formula, symmetry, case, theory, remark, surface energy [J m⁻²], observed
trigonal SnAlSrH, "P3m1, No. 156", "(11-20) surface, slab thickness = 4.5 Å", PET-OMat-S (machine-learned potential), -, 0.68, -
orthorhombic Si2CGe, "Pmn21, No. 31", "(100) surface, slab thickness = 6.5 Å", SevenNet-0 (machine-learned potential), -, 0.77, -
rutile germanium dioxide, "P42/mnm, No. 136", "(100) surface, slab thickness = 13.3 Å", rigid-ion Morse (force field), -, 2.10, -
delafossite CuInO2, R-3m, "(11-20) surface, 6.7 Å film", MACE-MPA-0+D3(BJ) (machine-learned potential), -, 1.10, -
ilmenite-type LiNbO3, R-3, "(11-20) surface, 7.8 Å film", PBEsol, -, 0.98, -
orthorhombic NiPtSi2, "Pmn21, No. 31", "(100) surface, slab thickness = 5.2 Å", PBEsol, -, 1.85, -
C40 tantalum disilicide, "P6222, No. 180", "(0001) surface, slab thickness = 13.2 Å", LDA, doubtful: it includes the strain energy of another functional's geometry, 2.83, -
orthorhombic GeSiO4, "P21212, No. 18", "(010) surface, slab thickness = 9.4 Å", rigid-ion Morse (force field), -, 1.94, -
HfTiN2, P4/mmm, "(110) surface, 8.8 Å film", PET-OMAD-S (machine-learned potential), -, 1.34, -
RhO2, P42/mnm, "(001) surface, 6.2 Å film", PBE, -, 1.71, -
rhombohedral GaInPSb, "R3m, No. 160", "(11-20) surface, slab thickness = 8.6 Å", PBE+D3(BJ), doubtful: it includes the strain energy of another functional's geometry, 0.46, -
tetragonal FeAgAs, "P4/nmm, No. 129", "(001) surface, slab thickness = 6.1 Å", SevenNet-l3i5 (machine-learned potential), -, 0.32, -
hexagonal ZrN (zirconium nitride), "P63/mmc, No. 194", "(10-10) surface, slab thickness = 11.1 Å", WC, doubtful: it includes the strain energy of another functional's geometry, 2.51, -
hexagonal Nb3CN2, "P-6m2, No. 187", "(11-20) surface, slab thickness = 4.5 Å", PBE, -, 2.77, -
trigonal KCsBr2, "P-3m1, No. 164", "(11-20) surface, slab thickness = 7.1 Å", PBE+D3(BJ), doubtful: it includes the strain energy of another functional's geometry, 0.27, -
FeSi-type RuGe, -, "(001) surface, slab thickness = 9.8 Å", TPSS, doubtful: it includes the strain energy of another functional's geometry, 1.86, -
face-centered cubic palladium, -, "(111) surface, slab thickness = 9.0 Å", RPBE, doubtful: it includes the strain energy of another functional's geometry, 1.08, "Pd (fcc, Fm-3m): mean surface energy 2.1 J/m²"
ZrTaB2, R-3m, "(10-10) surface, 4.8 Å film", PET-MAD-S 1.6 (machine-learned potential), -, 2.72, -
tetragonal Al4ZnPd, "I422, No. 97", "(100) surface, slab thickness = 12.4 Å", LDA, doubtful: it includes the strain energy of another functional's geometry, 1.29, -
cubic NiSi2 (nickel disilicide), "Fm-3m, No. 225", "(111) surface, slab thickness = 9.3 Å", PET-OMat-S (machine-learned potential), -, 1.12, -
orthorhombic MoGeSi, "Cmcm, No. 63", "(001) surface, slab thickness = 11.6 Å", optB88-vdW, doubtful: it includes the strain energy of another functional's geometry, 1.98, -
tetragonal Al2GaP3, "I-4m2, No. 119", "(100) surface, slab thickness = 3.9 Å", LDA, doubtful: it includes the strain energy of another functional's geometry, 0.85, -
B2 cobalt aluminide, "Pm-3m, No. 221", "(110) surface, slab thickness = 11.9 Å", r2SCAN, doubtful: it includes the strain energy of another functional's geometry, 2.42, -
CaHgSb, P-62m, "(10-10) surface, 13.8 Å film", PBE+D3, doubtful: it includes the strain energy of another functional's geometry, 0.40, -
hexagonal close-packed silver, -, "(0001) surface, slab thickness = 21.1 Å", SCC-DFTB (tight binding), -, 1.06, Ag (Fm-3m): mean surface energy 1.14 J/m²
cubic SnPd2Li, "Fm-3m, No. 225", "(110) surface, slab thickness = 4.4 Å", PBEsol, -, 1.02, -
trigonal In2NP, "P3m1, No. 156", "(11-20) surface, slab thickness = 3.9 Å", LDA, doubtful: it includes the strain energy of another functional's geometry, 0.49, -
cubic PbGe, "F-43m, No. 216", "(110) surface, slab thickness = 13.7 Å", PET-OMat-S (machine-learned potential), -, 0.47, -
rhombohedral Zn2STe, "R3m, No. 160", "(11-20) surface, slab thickness = 4.0 Å", PBEsol, -, 0.24, -
orthorhombic Ga3AsSb2, "Cmc21, No. 36", "(110) surface, slab thickness = 8.3 Å", PBEsol, -, 0.50, -
Ir3Ni2, C2/m, "(100) surface, 3.8 Å film", PBEsol, -, 2.98, -
orthorhombic nickel germanide, -, "(010) surface, slab thickness = 6.9 Å", LDA, doubtful: it includes the strain energy of another functional's geometry, 1.83, -